First-principles data

According to vdW-DF3-opt2, TlF in P4/nmm (at 1 GPa) (remark: without LO-TO splitting) has a highest Γ-point phonon frequency of 209 cm^-1. At the HSE06 hybrid DFT level, Cs$_2$GeF$_2$Cl$_4$ in #139 (+2% biaxial strain in the (001) plane) shows a computed E$_{gap}$ of 4.69 eV.